Formula  System  Theory  Remark  Result
hydroxylated hexagonal La2O3(0001), with 10.0 OH per nm²  inhibitor layer of (dimethylamino)trimethylsilane (bound by SiMe3(NMe2) + H* → SiC3H9* + C2H7N), 1.20 nm² cell  ωB97M-V//r2SCAN+rVV10  r2SCAN+rVV10 missed its lab check on layers' densities and losses; the slab has a lower form; this layer may not form  saturation packing density, limited by available sites or by a loss of over 0.5 eV in energy gain relative to the first molecule 2.5 molecules per nm²
bare Ru(0001)  inhibitor layer of trichloro(propyl)silane (bound by Si(nPr)Cl3 → SiC3H7Cl* + 2 Cl*), 1.57 nm² cell  rev-vdW-DF2//r2SCAN+rVV10  r2SCAN+rVV10 missed its lab check on layers' densities and losses; the first product reacted further  saturation packing density, limited by available sites or by a loss of over 1.0 eV in energy gain relative to the first molecule 1.9 molecules per nm²
pristine TiN(100)  inhibitor layer of aniline (bound by aniline → C6H6N* + ½ H2), 1.78 nm² supercell  r2SCAN+rVV10  this method missed its lab check on layers' densities and losses; its electronic state is in doubt  saturation packing density, limited by available sites or by a loss of over 0.7 eV in energy gain relative to the first molecule 4.5 molecules per nm²
a-SiO2 slab with 4.1 surface OH per nm²  inhibitor layer of p-toluidine (bound by toluidine + OH* → C7H8N* + H2O), 1.45 nm² supercell  r2SCAN+rVV10  this method missed its lab check on layers' densities and losses; one patch of a glass that a learned potential made; the full layer is unfavourable at 200 °C and 100 Pa; the slab has a lower form; this layer may not form  saturation packing density, limited by available sites or by a loss of over 0.5 eV in energy gain relative to the first molecule 3.4 molecules per nm²
amorphous Si3N4 surface with 4.3 NH2 nm⁻² and 4.3 NH nm⁻²  inhibitor layer of CF3COOH (bound by CF3COOH + NH2* → C2O2F3* + NH3), 1.16 nm² supercell  r2SCAN+rVV10  this method missed its lab check on layers' densities and losses; one patch of a glass that a learned potential made; the slab has a lower form  saturation packing density, limited by available sites or by a loss of over 0.7 eV in energy gain relative to the first molecule 3.4 molecules per nm²
amorphous HfO2 with 6.7 OH per nm²  inhibitor layer of benzaldehyde (bound by benzaldehyde → benzaldehyde*), 1.19 nm² cell  ωB97M-V//r2SCAN+rVV10  r2SCAN+rVV10 missed its lab check on layers' densities and losses; one more molecule would fit; one patch of a glass that a learned potential made; this layer may not form  saturation packing density, limited by available sites or by a loss of over 0.5 eV in energy gain relative to the first molecule 0.8 molecules per nm²
clean Cu(111)  inhibitor layer of 2,2,6,6-tetramethyl-3,5-heptanedione (enol) (bound by Hthd → C11H19O2* + ½ H2), 1.48 nm² supercell  RPBE//r2SCAN+rVV10  r2SCAN+rVV10 missed its lab check on layers' densities and losses  saturation packing density, limited by available sites or by a loss of over 0.5 eV in energy gain relative to the first molecule 1.3 molecules per nm²
pristine C54-TiSi2(001)  inhibitor layer of butylphosphonic acid (bound by BuPO3H2 → PC4H10O3* + H*), 1.57 nm² supercell  r2SCAN+rVV10  this method missed its lab check on layers' densities and losses; sensitive to the site; the slab has a lower form  saturation packing density, limited by available sites or by a loss of over 1.7 eV in energy gain relative to the first molecule 3.8 molecules per nm²
clean Mo(110)  inhibitor layer of butanal (bound by butanal → C4H7O* + ½ H2), 1.54 nm² supercell  optB88-vdW//r2SCAN+rVV10  r2SCAN+rVV10 missed its lab check on layers' densities and losses  saturation packing density, limited by available sites or by a loss of over 1.9 eV in energy gain relative to the first molecule 5.9 molecules per nm²
clean W(110)  inhibitor layer of 3-hexyne (bound by hexyne → C6H9* + ½ H2), 1.48 nm² supercell  RPBE//r2SCAN+rVV10  r2SCAN+rVV10 missed its lab check on layers' densities and losses  saturation packing density, limited by available sites or by a loss of over 2.0 eV in energy gain relative to the first molecule 2.7 molecules per nm²
bare Pt(111)  inhibitor layer of acetic acid (bound by AcOH → C2H3O2* + ½ H2), 1.67 nm² cell  RPBE//r2SCAN+rVV10  r2SCAN+rVV10 missed its lab check on layers' densities and losses  saturation packing density, limited by available sites or by a loss of over 0.5 eV in energy gain relative to the first molecule 6.0 molecules per nm²
hydroxylated monoclinic ZrO2(-111), with 4.5 bridging OH per nm²  inhibitor layer of butanal (bound by butanal + H* → C4H9O*), 1.33 nm² cell  ωB97M-V//r2SCAN+rVV10  r2SCAN+rVV10 missed its lab check on layers' densities and losses  saturation packing density, limited by available sites or by a loss of over 0.5 eV in energy gain relative to the first molecule 3.0 molecules per nm²